Relaxed structures from a DFT study of B on Ga's site at the threading screw (c-type) dislocation in GaN (P63mc)

They can include metastable forms and reference structures, such as a clean host or a free molecule. Learned potentials proposed many of the starting structures, and made any amorphous part.

The defect in the dipole's cell (BGa335N336), relaxed in r2SCAN:
672
Lattice="17.5781 -19.2567 2.5678 20.6375 19.2567 -2.5087 0 0 10.3674" pbc="T T T"
N 15.38 13.296 -1.373
N 16.967 10.533 -1.331
N 23.31 10.566 -1.314
N 24.892 13.331 -1.301
N 20.137 10.553 -1.245
N 18.541 13.315 -1.183
N 21.716 13.327 -1.164
N 23.285 16.096 -0.994
Ga 13.754 8.692 -0.905
Ga 26.522 8.727 -0.913
N 20.106 16.087 -0.946
Ga 15.349 11.448 -0.785
Ga 15.35 5.945 -0.654
Ga 24.931 5.985 -0.709
Ga 16.945 8.7 -0.678
Ga 23.331 8.728 -0.682
Ga 24.924 11.477 -0.745
Ga 20.139 8.717 -0.602
Ga 18.536 11.46 -0.614
Ga 21.73 11.472 -0.602
Ga 16.932 14.21 -0.56
Ga 18.549 5.96 -0.51
Ga 21.741 5.975 -0.525
Ga 20.123 14.215 -0.458
Ga 23.318 14.223 -0.515
Ga 23.355 3.241 -0.363
N 4.245 3.238 -0.251
Ga 16.964 3.21 -0.325
Ga 20.161 3.221 -0.28
Ga 18.508 16.959 -0.237
Ga 21.696 16.967 -0.227
Ga 12.203 0.46 0.021
Ga 15.396 0.466 -0.006
Ga 18.591 0.47 0.008
Ga 21.786 0.483 0.016
Ga 24.965 0.534 0.014
N 32.796 3.213 -0.022
N 7.494 3.227 0.061
B 27.921 -0.126 0.17
N 9.264 0.386 0.234
Ga 2.626 2.287 0.229
Ga 17.017 -2.282 0.327
Ga 23.398 -2.254 0.416
Ga 5.825 2.284 0.353
Ga 34.441 2.265 0.37
N 31.223 5.962 0.448
N 28.27 -3.217 0.545
Ga 13.83 -2.283 0.481
N 9.053 5.946 0.51
Ga 31.233 2.238 0.609
N 29.561 3.189 0.606
Ga 26.573 -2.383 0.745
N 10.62 8.7 0.711
N 29.654 8.73 0.711
N 29.8 -5.97 0.84
Ga 24.976 -5.037 0.821
N 8.948 -3.143 0.77
N 10.741 3.211 0.812
Ga 32.862 5.015 0.825
N 7.428 -5.922 0.908
Ga 12.245 -5.022 0.902
Ga 10.635 -2.244 0.934
Ga 9.051 2.383 0.874
Ga 7.393 5.028 0.877
N 28.061 5.961 0.881
N 12.224 5.941 0.98
N 26.485 8.731 1.043
Ga 10.65 -7.768 1.127
Ga 26.567 -7.795 1.106
N 13.794 8.693 1.051
Ga 28.161 -5.043 1.239
N 31.387 -3.183 1.177
N 24.907 5.949 1.247
Ga 8.985 7.773 1.162
N 15.39 11.439 1.169
N 24.898 11.497 1.21
N 5.809 -3.161 1.309
N 26.498 3.15 1.274
Ga 29.699 5.007 1.27
N 15.376 5.918 1.304
N 16.966 8.686 1.276
N 23.315 8.72 1.273
N 18.551 11.466 1.34
Ga 9.062 -4.984 1.353
N 13.806 3.135 1.441
Ga 10.584 5.02 1.397
N 18.557 5.931 1.445
N 21.735 5.946 1.431
N 20.14 8.707 1.352
N 21.724 11.482 1.351
N 16.97 14.227 1.395
N 23.304 14.254 1.44
Ga 7.476 -7.77 1.482
Ga 29.744 -7.805 1.471
N 34.51 -3.17 1.532
Ga 12.165 7.782 1.548
Ga 28.113 7.794 1.512
N 20.132 14.239 1.495
Ga 29.747 -2.273 1.595
N 28.194 0.195 1.593
N 16.98 3.163 1.632
N 23.341 3.176 1.595
Ga 31.334 -5.047 1.714
N 7.161 -0.369 1.661
Ga 28.116 2.209 1.671
N 20.163 3.176 1.676
Ga 13.759 10.53 1.664
Ga 26.522 10.563 1.697
N 18.536 16.996 1.717
N 21.705 17.003 1.728
Ga 5.873 -5.03 1.775
N 4.157 -0.389 1.803
Ga 26.538 5.033 1.757
Ga 15.35 7.779 1.847
Ga 24.935 7.803 1.823
Ga 7.393 -2.252 1.883
N 1.011 -0.407 1.851
N 32.852 -0.383 1.869
N 36.048 -0.409 1.92
Ga 13.755 5.024 1.873
Ga 16.952 10.525 1.9
Ga 23.334 10.558 1.915
Ga 15.369 13.253 1.861
Ga 24.926 13.318 1.927
N 29.526 -0.357 2.043
N 12.255 0.289 1.976
N 15.422 0.393 1.95
N 18.601 0.416 1.964
N 21.79 0.42 1.975
N 24.985 0.394 1.97
Ga 18.548 7.789 1.997
Ga 21.742 7.803 1.989
Ga 20.14 10.547 1.986
Ga 18.539 13.289 2.047
Ga 12.234 2.217 2.056
Ga 16.956 5.039 2.099
Ga 23.346 5.056 2.061
Ga 21.73 13.303 2.065
N 18.603 -16.024 2.247
Ga 4.243 -2.279 2.183
Ga 32.897 -2.297 2.172
N 2.614 2.352 2.186
Ga 20.153 5.05 2.156
Ga 23.316 16.059 2.232
N 15.386 -16.031 2.295
N 17.023 -2.337 2.282
N 20.216 -2.326 2.274
Ga 8.804 0.341 2.309
Ga 15.387 2.286 2.319
Ga 24.949 2.31 2.255
N 34.435 2.34 2.33
N 5.802 2.38 2.303
Ga 20.119 16.045 2.282
N 13.841 -2.361 2.433
N 23.421 -2.325 2.375
Ga 18.573 2.299 2.397
Ga 21.763 2.308 2.391
N 16.998 -13.29 2.496
N 20.21 -13.286 2.51
N 18.617 -5.07 2.492
N 13.786 -13.292 2.637
N 18.608 -10.549 2.606
N 17.012 -7.812 2.63
N 20.215 -7.806 2.625
N 15.422 -5.079 2.584
N 21.816 -5.063 2.553
Ga 2.592 0.462 2.586
Ga 5.713 0.473 2.582
N 31.225 2.409 2.603
N 23.424 -13.292 2.696
N 15.402 -10.553 2.676
N 21.815 -10.547 2.691
N 26.639 -2.374 2.674
Ga 17.014 -0.453 2.702
Ga 20.193 -0.443 2.709
Ga 34.462 0.442 2.684
Ga 31.347 0.537 2.683
Ga 37.641 0.453 2.663
Ga 17.004 -16.974 2.796
N 13.813 -7.815 2.788
N 23.414 -7.804 2.773
N 25.008 -5.058 2.776
Ga 13.851 -0.46 2.753
Ga 26.529 -0.462 2.805
Ga 23.374 -0.43 2.753
N 8.964 2.269 2.83
N 7.422 5.059 2.831
N 32.844 5.076 2.781
N 25.016 -10.554 2.929
N 12.198 -10.538 2.894
N 12.233 -5.09 2.854
N 10.68 -2.421 2.894
Ga 18.62 -3.2 2.986
Ga 21.804 -3.19 3.035
Ga 4.198 3.211 2.975
Ga 15.41 -14.229 3.113
Ga 18.602 -14.223 3.056
Ga 21.79 -14.223 3.148
N 10.608 -7.771 3.085
N 26.602 -7.804 3.062
Ga 15.447 -3.21 3.068
Ga 10.719 -0.535 3.105
N 9.031 7.766 3.12
Ga 17.013 -11.473 3.232
Ga 20.2 -11.468 3.242
Ga 17.029 -5.961 3.206
Ga 20.209 -5.952 3.194
N 28.2 -5.076 3.194
Ga 32.864 3.196 3.2
N 29.63 5.027 3.227
Ga 15.429 -8.721 3.336
Ga 18.613 -8.714 3.259
Ga 21.796 -8.711 3.334
Ga 23.386 -5.95 3.338
N 9.009 -4.991 3.315
Ga 24.983 -3.186 3.255
Ga 7.376 3.177 3.273
Ga 13.823 -11.472 3.373
Ga 23.383 -11.472 3.411
N 7.431 -7.754 3.439
N 29.786 -7.806 3.427
Ga 13.854 -5.974 3.379
Ga 12.303 -3.241 3.361
N 10.628 4.97 3.359
N 29.918 -2.518 3.529
N 12.205 7.752 3.506
N 28.067 7.792 3.47
Ga 12.237 -8.706 3.558
Ga 24.973 -8.718 3.558
Ga 26.554 -5.964 3.646
N 13.788 10.53 3.62
Ga 10.645 -11.473 3.658
Ga 10.654 -5.935 3.717
N 31.413 -5.093 3.665
N 5.841 -4.979 3.733
N 27.964 2.183 3.667
N 26.466 5.027 3.713
Ga 8.979 5.922 3.734
Ga 31.281 5.94 3.668
N 26.486 10.564 3.653
Ga 28.185 -3.257 3.789
N 7.426 -2.172 3.843
Ga 29.615 3.186 3.787
N 13.799 4.985 3.831
N 15.377 7.764 3.802
N 24.897 7.798 3.777
N 15.367 13.309 3.814
Ga 9.061 -8.698 3.883
Ga 28.15 -8.721 3.892
N 18.553 7.781 3.95
N 21.725 7.795 3.943
Ga 10.573 8.696 3.938
Ga 29.699 8.716 3.937
N 16.962 10.539 3.854
N 20.135 10.555 3.939
N 23.311 10.563 3.869
N 24.891 13.33 3.883
Ga 9.078 -3.166 3.974
N 12.245 2.176 4.001
Ga 10.568 3.135 4.004
N 23.307 5.035 4.014
N 18.537 13.318 4.002
N 21.715 13.327 4.02
Ga 29.751 -5.98 4.068
Ga 7.475 -5.931 4.135
N 32.969 -2.27 4.122
N 4.249 -2.232 4.139
Ga 29.712 -0.729 4.131
N 16.97 5.011 4.053
N 20.143 5.027 4.11
Ga 28.106 5.963 4.116
N 24.866 2.266 4.2
Ga 12.156 5.929 4.206
N 20.103 16.088 4.238
N 23.284 16.096 4.189
N 15.388 2.246 4.273
N 21.732 2.273 4.344
Ga 13.751 8.698 4.279
Ga 26.522 8.725 4.271
Ga 31.384 -3.314 4.446
N 18.565 2.264 4.351
Ga 15.343 11.457 4.399
Ga 24.924 11.476 4.439
Ga 5.892 -3.176 4.533
N 2.636 0.501 4.539
N 5.845 0.534 4.515
Ga 26.518 3.229 4.477
Ga 15.348 5.948 4.53
Ga 24.931 5.978 4.474
Ga 16.942 8.704 4.506
Ga 23.333 8.725 4.501
N 31.281 0.399 4.635
N 34.474 0.48 4.64
N 37.659 0.491 4.618
Ga 20.137 8.718 4.582
Ga 18.534 11.463 4.57
Ga 21.73 11.471 4.581
Ga 16.926 14.216 4.625
N 13.782 -0.508 4.71
N 16.986 -0.49 4.658
N 20.169 -0.481 4.664
N 23.325 -0.476 4.706
N 26.398 -0.478 4.739
Ga 13.747 3.198 4.663
Ga 18.546 5.964 4.673
Ga 21.739 5.978 4.659
Ga 20.121 14.216 4.726
Ga 23.317 14.223 4.669
N 16.998 -16.917 4.753
Ga 34.514 -3.227 4.758
Ga 23.334 3.244 4.823
N 18.607 -3.225 4.941
Ga 7.504 -0.403 4.899
Ga 28.013 0.506 4.921
N 4.246 3.24 4.933
Ga 16.959 3.212 4.858
Ga 20.151 3.226 4.903
Ga 18.503 16.962 4.948
N 18.602 -14.175 5.01
N 15.399 -3.231 5.024
N 21.813 -3.22 4.991
Ga 4.251 -0.449 5.036
Ga 21.694 16.967 4.957
N 15.401 -14.181 5.069
N 21.8 -14.167 5.102
N 20.218 -5.962 5.148
Ga 1.046 -0.459 5.079
Ga 32.871 -0.5 5.091
Ga 36.07 -0.472 5.148
N 10.467 -0.405 5.087
N 17.006 -11.442 5.186
N 20.209 -11.438 5.195
N 18.613 -8.703 5.212
N 17.01 -5.966 5.16
N 25.023 -3.208 5.207
Ga 12.201 0.46 5.205
Ga 15.391 0.467 5.178
Ga 18.576 0.472 5.193
Ga 21.745 0.488 5.208
Ga 24.885 0.527 5.199
N 7.495 3.228 5.245
N 32.805 3.211 5.159
N 13.803 -11.443 5.328
N 15.406 -8.704 5.291
N 21.818 -8.703 5.289
N 13.799 -5.961 5.336
N 23.424 -5.96 5.294
N 12.17 -3.204 5.324
N 23.411 -11.449 5.365
N 9.264 0.386 5.418
Ga 2.628 2.288 5.413
Ga 15.407 -16.061 5.521
Ga 18.595 -16.051 5.475
N 12.199 -8.701 5.514
N 25.017 -8.717 5.514
Ga 17.012 -2.283 5.511
Ga 20.199 -2.276 5.501
Ga 5.825 2.285 5.537
N 10.606 -11.464 5.614
N 26.618 -5.955 5.603
Ga 23.381 -2.256 5.6
Ga 34.449 2.263 5.555
N 31.229 5.968 5.625
Ga 17.007 -13.304 5.724
Ga 20.191 -13.297 5.739
N 10.591 -5.933 5.676
Ga 18.613 -5.034 5.722
N 28.229 -3.155 5.741
Ga 13.828 -2.283 5.665
N 29.569 3.215 5.737
N 9.053 5.949 5.694
Ga 18.606 -10.545 5.836
N 9.019 -8.699 5.84
N 28.196 -8.727 5.849
Ga 15.428 -5.038 5.814
Ga 21.8 -5.026 5.782
Ga 31.241 2.254 5.802
Ga 13.825 -13.303 5.863
Ga 23.376 -13.304 5.922
Ga 15.421 -10.548 5.905
Ga 21.793 -10.544 5.92
Ga 17.019 -7.791 5.86
Ga 20.205 -7.787 5.855
Ga 26.555 -2.203 5.879
N 10.62 8.705 5.894
N 29.654 8.732 5.894
Ga 13.832 -7.791 6.017
Ga 23.391 -7.786 6.003
N 29.783 -5.949 6.024
Ga 24.98 -5.013 6.005
N 8.947 -3.144 5.954
N 10.741 3.212 5.995
Ga 32.866 5.018 6.008
Ga 12.234 -10.547 6.12
N 7.428 -5.924 6.091
Ga 12.243 -5.023 6.086
Ga 10.634 -2.244 6.118
Ga 9.051 2.383 6.058
Ga 7.393 5.029 6.061
N 28.061 5.966 6.07
Ga 24.978 -10.556 6.157
N 12.224 5.944 6.163
N 13.793 8.699 6.234
N 26.484 8.734 6.226
Ga 10.648 -7.771 6.311
Ga 26.567 -7.784 6.29
Ga 8.986 7.777 6.345
Ga 28.146 -4.994 6.414
N 31.348 -3.149 6.381
N 26.464 3.194 6.419
N 24.898 5.965 6.427
N 15.384 11.452 6.352
N 24.896 11.499 6.394
Ga 9.061 -4.985 6.537
N 5.809 -3.162 6.493
Ga 29.711 5.021 6.452
N 15.375 5.92 6.487
N 16.963 8.691 6.46
N 20.137 8.71 6.536
N 23.311 8.726 6.455
N 18.548 11.47 6.523
N 21.721 11.484 6.535
N 13.805 3.136 6.625
Ga 10.584 5.021 6.581
N 18.555 5.934 6.629
N 21.731 5.95 6.614
N 16.964 14.236 6.579
N 23.303 14.255 6.624
Ga 7.476 -7.772 6.665
Ga 29.737 -7.79 6.653
N 34.501 -3.162 6.716
Ga 12.165 7.785 6.732
Ga 28.113 7.8 6.698
N 20.129 14.242 6.679
Ga 29.72 -2.162 6.806
N 7.16 -0.37 6.844
N 16.979 3.164 6.816
N 23.336 3.185 6.781
Ga 13.756 10.537 6.846
Ga 31.316 -5.027 6.899
N 28.213 0.404 6.887
Ga 28.123 2.373 6.943
N 20.162 3.178 6.86
Ga 26.521 10.566 6.881
N 18.531 16.999 6.902
N 21.702 17.004 6.912
Ga 5.873 -5.031 6.959
N 1.01 -0.407 7.035
N 4.157 -0.389 6.987
Ga 26.524 5.055 6.951
Ga 15.349 7.782 7.03
Ga 24.93 7.812 7.008
Ga 15.357 13.27 7.041
Ga 7.393 -2.253 7.067
N 32.838 -0.364 7.064
N 36.045 -0.407 7.107
N 15.422 0.394 7.135
N 18.602 0.417 7.15
Ga 13.755 5.026 7.057
Ga 16.947 10.532 7.083
Ga 23.331 10.562 7.099
Ga 24.925 13.32 7.11
N 12.255 0.289 7.16
N 21.795 0.425 7.167
N 25.012 0.421 7.169
Ga 12.234 2.218 7.24
Ga 23.343 5.064 7.246
Ga 18.546 7.792 7.18
Ga 21.74 7.807 7.173
Ga 20.138 10.55 7.169
Ga 18.534 13.294 7.23
Ga 21.727 13.306 7.249
N 29.457 -0.244 7.341
Ga 16.955 5.041 7.282
Ga 20.151 5.052 7.34
N 18.605 -16.023 7.43
Ga 4.242 -2.279 7.367
Ga 32.886 -2.28 7.356
Ga 24.956 2.332 7.438
N 2.615 2.352 7.369
Ga 23.314 16.06 7.416
N 15.391 -16.031 7.478
N 17.023 -2.336 7.466
N 20.217 -2.324 7.458
Ga 8.804 0.341 7.492
Ga 15.388 2.287 7.503
N 34.441 2.345 7.514
N 5.803 2.379 7.486
Ga 20.115 16.047 7.465
N 13.841 -2.361 7.617
N 23.419 -2.311 7.557
Ga 18.573 2.3 7.581
Ga 21.764 2.313 7.577
N 16.999 -13.29 7.679
N 20.211 -13.284 7.694
N 18.619 -5.069 7.676
N 21.818 -5.056 7.737
N 13.788 -13.292 7.82
N 18.609 -10.548 7.79
N 17.013 -7.811 7.814
N 20.216 -7.804 7.809
N 15.422 -5.079 7.767
Ga 2.592 0.462 7.77
Ga 5.712 0.473 7.766
Ga 37.639 0.454 7.848
N 31.235 2.428 7.777
N 23.425 -13.289 7.88
N 15.403 -10.552 7.859
N 21.818 -10.543 7.875
N 26.649 -2.244 7.867
Ga 13.851 -0.459 7.937
Ga 17.016 -0.452 7.887
Ga 20.2 -0.441 7.894
Ga 23.405 -0.416 7.929
Ga 34.453 0.448 7.869
Ga 31.306 0.549 7.886
Ga 17.008 -16.974 7.979
N 13.814 -7.814 7.971
N 23.419 -7.792 7.958
N 12.233 -5.09 8.038
N 25.02 -5.026 7.961
Ga 26.676 -0.301 8.003
N 8.964 2.268 8.014
N 7.422 5.058 8.015
N 32.852 5.085 7.963
N 12.2 -10.536 8.076
N 25.018 -10.548 8.113
N 10.68 -2.421 8.078
Ga 18.604 -14.222 8.239
N 26.604 -7.79 8.246
Ga 18.622 -3.199 8.169
Ga 21.811 -3.182 8.218
Ga 4.199 3.211 8.159
Ga 15.413 -14.228 8.297
Ga 21.792 -14.221 8.332
N 10.608 -7.77 8.268
Ga 15.448 -3.209 8.251
Ga 10.719 -0.535 8.289
N 9.032 7.764 8.303
Ga 17.014 -11.472 8.415
Ga 20.202 -11.466 8.425
Ga 18.615 -8.712 8.442
Ga 17.03 -5.96 8.389
Ga 20.212 -5.949 8.377
N 28.2 -5.039 8.372
Ga 25.018 -3.135 8.4
Ga 32.867 3.204 8.381
N 29.66 5.065 8.412
Ga 15.43 -8.72 8.52
Ga 21.8 -8.705 8.517
Ga 23.397 -5.933 8.515
N 9.008 -4.99 8.498
Ga 12.303 -3.24 8.544
Ga 7.377 3.176 8.457
N 10.629 4.969 8.543
Ga 13.825 -11.471 8.557
Ga 23.385 -11.469 8.594
N 7.431 -7.752 8.623
N 29.783 -7.792 8.61
Ga 13.854 -5.974 8.562
Ga 12.238 -8.705 8.741
Ga 24.977 -8.71 8.74
N 12.206 7.749 8.69
N 28.069 7.802 8.654
Ga 10.649 -11.467 8.84
Ga 26.561 -5.944 8.823
N 31.399 -5.059 8.847
N 29.897 -2.376 8.757
N 28.003 2.365 8.807
N 13.794 10.522 8.802
N 26.486 10.568 8.837
Ga 10.654 -5.934 8.9
N 5.841 -4.979 8.917
Ga 28.195 -3.207 8.94
N 26.456 5.053 8.904
Ga 8.98 5.921 8.918
Ga 31.296 5.96 8.854
N 7.426 -2.172 9.026
Ga 29.626 3.228 9.004
N 13.8 4.984 9.015
N 15.38 7.76 8.986
N 24.893 7.807 8.962
Ga 9.061 -8.696 9.067
Ga 28.151 -8.714 9.074
N 18.555 7.778 9.133
N 21.726 7.794 9.127
Ga 10.574 8.692 9.121
Ga 29.702 8.721 9.121
Ga 29.746 -5.963 9.249
Ga 9.077 -3.165 9.158
N 12.247 2.176 9.185
Ga 10.569 3.134 9.188
N 16.973 5.009 9.237
N 23.31 5.036 9.199
Ga 7.475 -5.93 9.318
N 4.248 -2.232 9.323
N 32.965 -2.249 9.303
N 20.146 5.023 9.294
Ga 28.109 5.967 9.289
Ga 29.561 -0.552 9.418
N 24.902 2.276 9.394
Ga 12.157 5.927 9.39
N 15.392 2.246 9.457
N 18.573 2.263 9.536
N 21.749 2.272 9.53
Ga 31.359 -3.266 9.605
Ga 5.891 -3.175 9.717
N 2.633 0.501 9.723
N 5.844 0.534 9.699
Ga 26.57 3.23 9.668
N 16.996 -0.488 9.842
N 20.196 -0.479 9.85
N 34.449 0.483 9.825
N 37.65 0.491 9.803
Ga 13.75 3.196 9.847
N 17 -16.916 9.936
Ga 34.504 -3.217 9.941
N 13.786 -0.507 9.894
N 23.401 -0.471 9.887
N 31.221 0.441 9.851
N 26.616 -0.363 10.005
N 18.614 -3.222 10.125
Ga 7.504 -0.403 10.083
N 18.603 -14.175 10.194
N 15.402 -3.229 10.208
N 21.827 -3.214 10.176
Ga 4.249 -0.449 10.22
N 15.405 -14.179 10.252
N 21.8 -14.167 10.286
N 17.012 -5.964 10.344
N 20.221 -5.959 10.332
Ga 1.04 -0.459 10.262
Ga 32.831 -0.488 10.266
Ga 36.054 -0.468 10.328
N 10.468 -0.405 10.27
N 17.008 -11.441 10.369
N 20.21 -11.438 10.379
N 18.614 -8.701 10.396
N 25.031 -3.218 10.369
N 23.411 -11.45 10.548
N 13.807 -11.439 10.512
N 15.408 -8.702 10.474
N 21.818 -8.704 10.471
N 13.801 -5.959 10.519
N 23.424 -5.963 10.473
N 12.172 -3.203 10.508
Ga 15.41 -16.059 10.705
Ga 18.596 -16.051 10.658
N 12.203 -8.694 10.697
N 25.017 -8.72 10.697
Ga 20.208 -2.274 10.685
N 10.615 -11.448 10.797
N 26.621 -5.965 10.785
Ga 17.01 -13.302 10.908
Ga 20.192 -13.297 10.923
N 10.592 -5.931 10.86
Ga 18.616 -5.032 10.905
Ga 13.831 -13.299 11.047
Ga 18.607 -10.544 11.019
N 9.02 -8.694 11.023
N 28.199 -8.732 11.032
Ga 17.02 -7.79 11.044
Ga 20.206 -7.786 11.038
Ga 15.43 -5.036 10.997
Ga 21.802 -5.025 10.965
Ga 23.376 -13.305 11.106
Ga 15.424 -10.546 11.089
Ga 21.793 -10.545 11.103
Ga 13.835 -7.788 11.201
Ga 23.39 -7.79 11.185
Ga 24.978 -10.559 11.34
Ga 12.241 -10.538 11.304
